Computed values

BiOF (R-3m) was studied in r2SCAN with spin–orbit coupling, where its hole-band spin splitting equals 0.00 meV, its coefficient α of the SOC-induced valence-band spin splitting equals 0.00 eV Å, its spin splitting of the conduction band equals 0.00 meV and its SOC-induced spin-splitting parameter α (conduction band) equals 0.00 eV Å. LaAsO3 (R-3m) was studied in r2SCAN with spin–orbit coupling, where its hole-band spin splitting equals 0.00 meV, its coefficient α of the SOC-induced valence-band spin splitting equals 0.00 eV Å, its spin splitting of the conduction band equals 0.00 meV and its SOC-induced spin-splitting parameter α (conduction band) equals 0.00 eV Å. Within r2SCAN with spin–orbit coupling, Ba4TiSb4 (P42/nmc) is found to have a hole-band spin splitting of 0.00 meV, a coefficient α of the SOC-induced valence-band spin splitting of 0.00 eV Å, a spin splitting of the conduction band of 0.00 meV and a SOC-induced spin-splitting parameter α (conduction band) of 0.00 eV Å. Within r2SCAN with spin–orbit coupling, KSn2(PO4)3 (R-3c) is found to have a hole-band spin splitting of 0.00 meV, a coefficient α of the SOC-induced valence-band spin splitting of 0.00 eV Å, a spin splitting of the conduction band of 0.00 meV and a SOC-induced spin-splitting parameter α (conduction band) of 0.00 eV Å.